HSE12 predicts that HfZrNi2Si2Ge2 (Pmm2) (1 + 1 superlattice) has a DOS within ~0.4 eV of EF of 0.388 states/eV per atom.